BaTiO3 in No. 35, Cl_O center (6-fold site), under +2.4% of biaxial strain in the (110) plane, 1 in 18 by PBE → substitution energy 3.04 eV
γ-Si3N4 in Fd-3m, Bi substituting for Si (6-fold site), 1 in 12 by MACE-MPA-0+D3(BJ) (machine-learned potential) → substitution energy 8.95 eV
Sn2Si3Ge5 in Cm, Ga substituting for Si (site 2 of 3), 1 in 9 by PBE (remark: doubtful) → substitution energy -0.21 eV
ordered Ge0.125Si0.875 in No. 146, In_Ge center, 1 in 4 by PBEsol → substitution energy 0.64 eV